[HSE06] Cu2CoSiS4 [I-42m]: theoretical band gap E_g = 1.97 eV
[PBE] LiBeBN2 [P-42_1m, #113]: formation enthalpy = -0.80 eV per atom
[r²SCAN] IrSeBr [P6_3mc, #186]: formation enthalpy = -0.36 eV per atom
[r2SCAN+rVV10] VBr3 [P63/mcm]: calculated density = 4.32 g/cm3, ΔE vs. competing phases = 27 meV/atom, atomisation energy per atom = 3.48 eV per atom; vs lab value: VBr3 (R-3): density = 4.2 g/cm³ (293 K, pyknometry), cohesive energy = 3.36 eV per atom (heats of formation)
[PBE] V3ReB4 (vanadium rhenium boride) [Cm, #8]: formation enthalpy = -0.75 eV per atom
[PBE] YPt2Al3 [P6/mmm]: mean atomic volume = 17.7 Å^3/atom
[r2SCAN+rVV10] Sr5Cu2F12 (strontium copper fluoride) [I4/mmm, #139]: calculated density = 4.43 g/cm3, ΔE vs. competing phases = 53 meV/atom, atomisation energy per atom = 5.13 eV per atom
[HSE06] Cs5AuSn4 [P-1]: theoretical band gap E_g = 1.43 eV
[r²SCAN] RbAlF3 (rubidium aluminum fluoride) [Fm-3m, #225]: magnetic moment per atom = 0.00 μB/atom
[r2SCAN+rVV10] TlCuMn2Te4 (thallium copper manganese telluride) [Imma, #74]: calculated density = 6.85 g/cm3, ΔE vs. competing phases = 85 meV/atom, atomisation energy per atom = 3.23 eV per atom, total DOS at the Fermi energy = 0.39 per eV per atom
[r²SCAN] barite-type BaMnO4 (remark: the magnetic order is undecided): maximum local moment m_max = 0.78 Bohr magnetons, magnetisation μ_0M = 0.13 T, magnitude of the spin polarization at the Fermi level = 100 %
[r2SCAN+U+rVV10] Ga(OH)3·H2O [Pc, #7], treated as non-magnetic: formation enthalpy = -1.34 eV per atom
[r2SCAN+rVV10] MnVO3(SO4) [P2_1, #4] (remark: the magnetic order is undecided): magnetic moment per atom = 0.00 μB/atom
[HSEsol] KAg2I3 (potassium silver iodide) [R3m, #160]: formation enthalpy = -0.74 eV per atom
[r2SCAN+rVV10] BaZn(CO3)F2 [P6_3/m, #176], treated as non-magnetic: formation enthalpy = -2.62 eV per atom
[r2SCAN+rVV10] Cu2MgS2 (copper magnesium sulfide) [P-3m1, #164]: mean atomic volume = 15.3 Å^3/atom